DFT results

underdense amorphous InGaZnO4 of density 5.24 g/cm³, Zn atom (bonded to 4 O; to 5 O without the defect; 4.00 Å from the defect) at an O vacancy holding one H (charge +1; as H on metal; the missing O was bonded to 2 In and 1 Ga; nearest metals In at 2.0 Å, Ga at 2.0 Å, In at 2.1 Å, Ga at 3.0 Å and In at 3.5 Å)
functional: LAK on r²SCAN geometries
remark: such values missed their lab check; a learned potential made the glass
electric quadrupole interaction constant C_Q(⁶⁷Zn): 23.4 MHz

amorphous Ga-Zn oxide (Ga:Zn = 1:5), Zn atom (bonded to 4 O at 1.91 to 2.05 Å) (the higher in coupling of 2 such), defect-free, quenched sample 2
functional: HSE06 on r²SCAN geometries
remark: such values missed their lab check; a learned potential made the glass
electric quadrupole interaction constant C_Q(⁶⁷Zn): 17.5 MHz

amorphous InGaZnO_x (In/Ga/Zn molar ratio 5/1/6), Zn atom (bonded to 4 O; 2.89 Å from the defect) at interstitial H (charge -1; as a hydroxyl; nearest metals Zn at 2.4 Å, Zn at 2.5 Å, In at 2.7 Å, Zn at 2.9 Å and Zn at 3.3 Å)
functional: LAK on r²SCAN geometries
remark: such values missed their lab check; a learned potential made the glass; it may ionize in a larger cell; metals trap two of the electrons, and in HSE06 such forms are almost never as stable as charge +1
electric quadrupole interaction constant C_Q(⁶⁷Zn): 10.6 MHz

amorphous ternary oxide containing indium and zinc in a mole ratio of 5 to 1, Zn atom (bonded to 4 O; 2.59 Å from the defect) at interstitial H (charge -1; as H on metal; nearest metals In at 1.9 Å, In at 2.3 Å, Zn at 2.6 Å, Zn at 2.9 Å and In at 3.2 Å)
functional: LAK on r²SCAN geometries
remark: such values missed their lab check; a learned potential made the glass; usually not the lowest form at this charge
electric quadrupole interaction constant C_Q(⁶⁷Zn): 27.9 MHz